Calculated properties

crystal & space group & functional & clamped-ion permittivity ε$_∞$ computed with the r2SCAN functional & lab value \\
\hline
ordered Mg$_{0.8}$Zn$_{0.2}$Se & P3m1, trigonal & DFT-r2SCAN & 4.63 & - \\
CuAu-ordered GaAlAs2 & P-4m2 & DFT-r2SCAN & 9.66 & - \\
Cd2 In1 Na1 Te4 & I$\bar{4}$2m, tetragonal & DFT-r2SCAN & 6.64 & - \\
chalcopyrite ZnSiAs$_2$ & I$\bar{4}$2d, tetragonal & DFT-r2SCAN & 10.92 & electronic permittivity 10.475 (along c) \\
Li1 Mg1 O4 V1 & Cmcm, orthorhombic & DFT-r2SCAN & 3.41 & - \\
O8 V2 Zn3 & Cmce, orthorhombic & DFT-r2SCAN & 4.59 & - \\
RbErS2 & R-3m & DFT-r2SCAN & 4.49 & - \\
Ba4SnS5 & I4 & DFT-r2SCAN & 5.30 & - \\